Calculated properties

| Compound | System | Theory | Remark | Bond length d(Ga-C) [Å] | Smallest r(Ga–O) to a substrate atom [Å] | Distance from Ga to the farthest surface O atom bonded to it [Å] | Height above the topmost non-hydrogen atom of the adsorbate-free surface [Å] |
|---|---|---|---|---|---|---|---|
| hydroxylated wurtzite ZnO(0001), with 5.6 bridging OH per nm² | Ga atom (in C4H10Ga; bonded to 2 C, and to 2 O of the surface) of reacted GaEt3 (split into C4H10Ga (on O) and C2H5 (on Zn)), coverage 0.92 per nm² | r2SCAN+rVV10 | the slab has an unscreened polarization field; other products may be lower | 1.98 | 1.93 | 1.94 | 1.9 |